1. BiPd2 [P-62m]: GGA-PBEsol formation energy per atom -0.2 eV per atom
2. L21 AlNi2Ta(110) slab, 12.6 Å film: r²SCAN+rVV10 γ_surf 2.5 J/m^2
3. Al5GaPAs5 [Pmm2], neutral arsenic vacancy defect (site 3 of 5), 24-atom cell, from the pure elements: HSE (remark: doubtful: it includes the strain energy of another functional's geometry) formation energy E_f 4.3 eV
4. Ta2HfV2C5 [R3m], substitutional nitrogen impurity at the carbon site (next to 3 Hf and 3 Ta), 1 in 20: r²SCAN+SOC DOS within ~0.4 eV of E_F 0.377 states/eV per atom